First-principles data

WRh2 (space group P21/m) | GGA-PBEsol | mean atomic volume: 14.1 Å³ per atom
Ba3W2O9 (space group R-3c), As substituting for W, 1 in 4 | r²SCAN+rVV10 | total magnetic moment per cell: 1 Bohr magnetons | maximum local spin moment: 0.167 Bohr magnetons
monoclinic ordered Cd0.6Zn0.4Te (space group No. 8), Ga_{Cd} defect (site 3 of 3), 1 in every 9 substituted | DFT-LDA (remark: doubtful) | total magnetic moment per cell: 0.319 Bohr magnetons | maximum local spin moment: 0.059 Bohr magnetons
hexagonal Co2Mn2SiGe (space group No. 187) | GGA-PBEsol | E_form: -0.33 eV/atom
L10 NiCo, (110)-oriented surface, 5.1 Å thick film | TM | average DOS within approximately ±0.2 eV of the Fermi level: 1.140 states/eV per atom | electron spin polarization in an energy window around EF: -73.27 % | maximum local spin moment: 1.993 Bohr magnetons
tetragonal Au4VHf (space group No. 123), (110)-oriented surface, 9.8 Å thick film | DFT-LDA | calculated energy gap: 0.00 eV
monoclinic KBPO4F (space group No. 9), Va_{P}^{0} defect, 48-atom host supercell, chemical potentials taken from the elemental phases | HSE | E_form: 12.21 eV
La2PtCu3 (space group Fmmm), Ag substituting for Pt, 1 in 6 | r²SCAN | average DOS within approximately ±0.4 eV of the Fermi level: 0.613 states/eV per atom
monoclinic Ga5Al3P2Sb6 (space group No. 6) | r²SCAN | mean atomic volume: 26.8 Å³ per atom
Ca2AuN (space group Cmcm), (110) surface, 6.8 Å film | PET-OMat-S (machine-learned potential) | surface energy σ: 0.91 J/m²
BaMg5Pt2 (space group Immm), (010) surface, 8.2 Å film | HSE (remark: doubtful) | average DOS within approximately ±0.2 eV of the Fermi level: 0.417 states/eV per atom
AgBSe2, Ge_{B} defect in a sheet, 1 in every 8 substituted | mBEEF | EA: 5.06 eV